Formula & Functional & Work function [eV] & Ordering energy E$_{order}$ [meV] & Overlayer stress [N/m] & Work of separation (WoS) [J m-2] \\
\hline
MgO/NiO/MgO/Ag(100) slab strained 2% in tension & PBE & 3.14 & 214 & 4.74 & 0.419 \\
Mo(100)|CaO|MgO|MnO at −1% strain & PBE+U & 2.61 & 20.8 & -7.07 & 1.51 \\
Pd(100)/MgO/NiO/MgO stack strained 1% in compression & r2SCAN & 3.26 & 86.4 & -23.5 & 1.01 \\
MgO/NiO/MgO/Au(100) at −2% strain & r2SCAN & 3.46 & 146 & -3.71 & 0.617 \\